Computed values

HfO2 (polar orthorhombic Pca2₁) doped with Ni on 6.25% of the cation sublattice and charge-balanced by vacancies on 3.12% of O sites, fully relaxed Hf30Ni2O62 supercell, one special quasi-random structure / HSE06 on r2SCAN+rVV10 geometries (remark: not checked against measurements) / calculated electronic band gap (counting any defect levels): 4.51 eV
phenol adsorbed on Ru(0001), with a full layer of H in fcc hollows, adsorbed as the whole molecule, 0.99 per square nanometre / r2SCAN+rVV10 / Q_Bader(adsorbate), net: 0.04 e / ΔΦ_ads: -0.27 eV
IGZO (InGaZnO4) [P2/m], Zn-on-Ga antisite defect (Zn_Ga), Ga and Zn ordered in rows, charge 0, spin 1/2, about Cs symmetry, nucleus: O with 1 Ga at 1.94 Å and 2 Zn at 2.07 Å, with the most spin / DFT-HSE06 / ¹⁷O A-tensor eigenvalue of smallest magnitude: 66.3 MHz / oxygen-17 hyperfine interaction tensor eigenvalue with the middle absolute value: 66.7 MHz / ¹⁷O HFC principal value A_ii (greatest in magnitude): -292 MHz / core spin-polarisation contribution to A_iso(¹⁷O): 103 MHz
alpha-alumina, Os incorporated on the Al sublattice (Os_Al), spin magnetic moments of 1 and 2 μB in charge states -4 and -5, respectively, metastable in charge state -4 / HISS (remark: one charge is never the lowest (negative U); the same atoms are lower as another defect; an unsure charge correction; such values missed their lab check) / Franck–Condon shift d_FC in charge state -4, from the geometry of charge state -5: 1.85 eV / Huang–Rhys S of the final charge state -4 after a vertical transition at the geometry of charge state -5: 56 / ħΩ (charge -4, -4/-5 configuration coordinate): 28 meV / Franck–Condon shift d_FC in charge state -5, from the geometry of charge state -4: 2.16 eV / Huang–Rhys S of the final charge state -5 after a vertical transition at the geometry of charge state -4: 67 / ħΩ (charge -5, -4/-5 configuration coordinate): 28 meV
amorphous In-Ga oxide (In:Ga = 1:1), In atom (neighbours O at 2.05, 2.06 and 2.08 Å; nearest metal In at 3.19 Å; 1.56 Å from the defect) with the most spin in its sphere at an O vacancy holding one H (charge 0; as H on metal; the missing O was bonded to 3 In and 1 Ga; nearest metals In at 1.6 Å, Ga at 2.2 Å, In at 2.3 Å, In at 3.3 Å and Ga at 3.6 Å) / HSE06 on r2SCAN geometries (remark: a learned potential made the glass; this form is never the stable one in HSE06) / s-channel spin population in the atom's projector augmented-wave sphere: 0.122 electrons / p component of the local spin magnetization in the PAW sphere: 0.093 electrons / d component of the site-projected spin magnetisation (PAW sphere): 0.009 electrons
P–Ta pair (neutral atoms, isolated), lowest state identified, spin-unrestricted SCF / scalar-relativistic ωB97M-V (remark: unlike r2SCAN's) / net number of unpaired spins at a separation of 1.4 Å: 2
YNi4Si [Cmmm], r2SCAN structure, axes c < a < b / DFT-PBEsol / G/A (ballistic) across (001): 0.694 ×10¹⁵ S/m² / G/A (ballistic) across (100): 0.592 ×10¹⁵ S/m² / G/A (ballistic) across (010): 0.740 ×10¹⁵ S/m² / G/A (ballistic) across (110): 0.624 ×10¹⁵ S/m² / G/A (ballistic) across (101): 0.656 ×10¹⁵ S/m² / G/A (ballistic) across (011): 0.728 ×10¹⁵ S/m²
a free-standing (110) film of 8 cation layers cut from cubic (fluorite, Fm-3m) CeO2, with 2 H2O taken up on each face per 42 Å² cell / r2SCAN+rVV10 (remark: this method missed its lab check) / surface energy σ (mean of both faces, relative to the crystal and free H2O at 0 K): 0.54 J/m² / adsorption energy per H2O relative to the bare film (negative if favorable): -1.160 eV
gas-phase dissociative ionization e⁻ + GeMe2Br2 → GeMeBr2⁺ + CH3 + 2 e⁻ / PBE0-D3(BJ)//ωB97X-D3(BJ) (remark: not checked against measurements) / reaction threshold energy from thermochemistry at 0 K: 10.68 eV
HfO2 (polar orthorhombic Pca2₁) doped with Mg on 3.12% of the cation sublattice and charge-balanced by vacancies on 1.56% of O sites, uniform cation-plane-crossing switching path through Pbcm (oxygen crosses), (001) film, ε_biax = 0%, one quasirandom Hf31MgO63 cell / DFT (LDA) (remark: the same calculation in r2SCAN+rVV10 missed its lab check; real films switch at far lower fields) / intrinsic coercive field from the maximum slope of the switching path, forward: 18.3 MV/cm / backward-switching intrinsic E_c, from the steepest gradient of the energy–polarization path: 18.2 MV/cm
zinc-blende GeSi, Ba incorporated on the Si sublattice (Ba_Si) / DD-RSH-CAM / nearest-neighbour Ba–Ge distance, charge state 0: 2.86 Å / displacement of Ba from the lattice site in charge state 0: 1.29 Å / nearest-neighbour Ba–Ge distance, charge state -1: 3.02 Å / displacement of Ba from the lattice site in charge state -1: 1.30 Å / nearest-neighbour Ba–Ge distance, charge state -2: 3.08 Å / displacement of Ba from the lattice site in charge state -2: 1.31 Å
low-density amorphous SiO2, one CH4 molecule, solute at rest in its lowest-energy site in one amorphous cell, centred 3.5 Å from the nearest atom of the solute-free host, minimum solute–host separation r(H–O) = 2.76 Å / r2SCAN+rVV10 (remark: the glass is a bond-switching model) / 7th highest harmonic eigenfrequency of the guest with the glass immobilised: 1310 cm^-1 / 8th highest harmonic eigenfrequency of the guest with the glass immobilised: 1310 cm^-1 / 9th highest harmonic eigenfrequency of the guest with the glass immobilised: 1310 cm^-1 / 10th highest harmonic eigenfrequency of the guest with the glass immobilised: 150 cm^-1 / 11th highest harmonic eigenfrequency of the guest with the glass immobilised: 130 cm^-1
gaseous GaCl2(OH)⁻, doublet, anion of: dichloro(hydroxo)gallium / ωB97X-D3(BJ) / smallest gallium–chlorine internuclear separation (central atom to ligand): 2.266 Å / largest Ga–Cl separation between centre and ligand: 2.290 Å / r(Ga-O): 1.852 Å / Cl–Ga–Cl angle: 108 degrees / Cl-Ga-O bond angle (min.): 104 degrees / largest chlorine–gallium–oxygen bond angle: 109 degrees
HfO2 with the monoclinic P21/c crystal structure, -1% biaxial strain relative to the polar phase's (111) plane, lowest-energy orientation for this phase / DFT (LDA) (remark: not checked against measurements; the monoclinic phase is strongly distorted) / average clamped static dielectric constant: 20.5 / ε_r,⊥ (static, clamped), long axis ~55° and twofold axis ~55° to the film's normal, normal within its acute angle: 19.3 / tr(ε_∞)/3: 4.96 / minimum principal value of the static relative permittivity tensor at fixed strain: 14.9 / ε_2^S (static, ε_1^S ≤ ε_2^S ≤ ε_3^S, principal values): 20.1 / highest principal static relative permittivity at constant strain: 26.6
gaseous FeBr2(CO)⁺, sextet, cation of: dibromo(carbonyl)iron / PBE0-D3(BJ)//ωB97X-D3(BJ) (remark: the quartet is spin-contaminated, so the true gap may differ much) / ΔE_el(sextet → quartet): 0.48 eV
gas-phase DI channel e⁻ + PtOBr → 2e⁻ + PtO⁺ + Br / CCSD(T)//ωB97X-D3(BJ) (remark: not checked against measurements; some of this molecule's thresholds have a large triples correction; a ground state's spin is unsure) / reaction threshold energy from thermochemistry at 0 K: 12.72 eV
Y-doped m-ZrO2 (P21/c), 6.25 cat% Y, with 1.56% compensating O vacancies, epitaxial constraint: polar phase (111), biaxial strain +1%, orientation of lowest energy for this phase, 1 SQS, Zr30Y2O63 / DFT-r2SCAN (remark: not checked against measurements) / smallest pseudocubic lattice constant: 4.996 Å / second-longest pseudocubic lattice parameter: 5.144 Å / longest pseudocubic lattice constant: 5.334 Å
free-standing (110) film of 5 cation layers cut from zinc blende (F-43m) GaN, Miller indices referred to a 4.5 × 4.5 × 4.5 Å cell, clean surface / r2SCAN+rVV10 (remark: not checked against measurements) / avg. cation Bader charge, cation layer no. 1 from surface, avg. of both faces: 1.52 e / avg. cation Bader charge, cation layer no. 2 from surface, avg. of both faces: 1.60 e / avg. cation Bader charge, cation layer no. 3 from surface, avg. of both faces: 1.59 e
the reaction Rh(cod)(Cp)* → Rh(cyclo[CCHCHCHCH])(cod)* + H* on Rh(111) precovered with 5.7 NH per nm², 1.57 nm² cell, cod: 1,5-cyclooctadiene / harmonic transition-state theory on r2SCAN+rVV10//rev-vdW-DF2 (remark: the same calculation in rev-vdW-DF2 missed its lab check on clean surfaces' barriers; the slab's lower magnetic state isn't used; may be too fast, as any rise to the separated fragments isn't counted) / 200 °C forward rate constant, log10(k/s⁻¹): 6.5 / 300 °C forward rate constant, log10(k/s⁻¹): 7.6 / 400 °C forward rate constant, log10(k/s⁻¹): 8.4
gas-phase dissociative electron attachment e⁻ + SiMe(OH) → Si(OH)⁻ + CH3 / PBE0-D3(BJ)//ωB97X-D3(BJ) (remark: not checked against measurements) / reaction threshold energy from thermochemistry at 0 K: 2.56 eV
gas-phase dissociation Al(SiMe3)Cl2 → Al(SiMe3)Cl + Cl / ωB97M-V//ωB97X-D3(BJ) (remark: not checked against measurements) / bond cleavage energy at 0 K: 5.07 eV
ZrO2, polar orthorhombic phase (Pca21), (001) layer strained biaxially by -2%, no domain walls, long axis as 1 and polarization direction as 3, fluorite taken as the nonpolar reference / DFT-PBEsol (remark: not checked against measurements) / stiffness coefficient C44: 85 GPa / stiffness coefficient C55: 96 GPa / stiffness coefficient C66: 140 GPa
bare W(100) slab, one impact of a neutral 25 eV He atom, incident along the normal, on a line that passes 1.36 Å from W at the top and 1.23 Å from W 1.5 Å below the top, slab at 0 K / r2SCAN molecular dynamics (remark: one trajectory, not a mean) / minimum over time of the distance from the projectile to the nearest W atom: 1.12 Å / maximum recoil energy of any W target atom: 0.85 eV
amorphous Si3N4 with surface densities of 4.3 NH2 and 4.3 NH per nm², reaction [C6H4N3]* + Mo(CO)6 → [C6H4N3]Mo(CO)5* + CO at a full inhibitor layer of benzotriazole (bound by benzotriazole + NH2* → C6H4N3* + NH3; 3.4 per nm²), less one molecule per cell,, surface cell area 1.16 nm² / r2SCAN+rVV10 (remark: not checked against measurements; its edge-sharing tetrahedra may be unusually reactive; one patch of a glass that a learned potential made; the slab has a lower form) / reaction energy from the separated reactants to the adsorbed products: 0.37 eV